First-principles data

RPBE on r2SCAN geometries gives a Cr-on-Zr substitution (Cr$_{Zr}$) in zirconium nitride (#225) (remark: not checked against measurements) a Cr impurity formation energy, referenced to bulk Cr and bulk Zr of 3.16 eV. HSE06 predicts that a C–La defect pair (C$_{O}$–La$_{Hf}$) in o-hafnia (#29) (charge 0, spin 1/2, on the O site with 4 Hf at a mean 2.18 Å, about C1 symmetry, nucleus: C with 1 O at 1.41 Å, 3 Hf at 2.14 to 2.57 Å and 1 La at 2.58 Å, part of the defect and with the most spin) (remark: the electron may be partly the host's own) has a smallest-magnitude principal component of the carbon-13 HFC tensor of -15.9 MHz, an intermediate-magnitude principal value of the ¹³C hyperfine tensor of -20.5 MHz, a largest-magnitude principal component of the carbon-13 HFC tensor of 151 MHz and a core spin-polarisation contribution to the ¹³C Fermi contact term of -64.0 MHz. r2SCAN gives a Ga atom (neighbours O at 1.81, 1.85 and 1.87 Å; H at 1.59 Å; nearest metal In at 3.35 Å; 1.59 Å from the defect) at an O vacancy holding one H (charge -1; as H on metal; the missing O was bonded to 3 Ga; nearest metals Ga at 1.6 Å, Ga at 2.1 Å, Ga at 2.9 Å, In at 3.1 Å and In at 3.4 Å) in amorphous ternary oxide containing indium and gallium in a mole ratio of 1 to 2 (remark: such values missed their lab check; a learned potential made the glass; metals trap two of the electrons, and in HSE06 such forms are almost never as stable as charge +1; includes a lasting rearrangement of the glass) a NQCC C_Q for Ga-71 of 18.6 MHz and a quadrupolar asymmetry of 0.50. TASK on r2SCAN geometries predicts that GaP (F-43m) with Tl on 3.12% of the Ga sites (7.7×10²⁰ cm⁻³) (periodic array of neutral dopants, at the undoped r2SCAN lattice, no spin-orbit coupling) (remark: not checked against measurements) has a free carriers per dopant in the host bands of 0.00.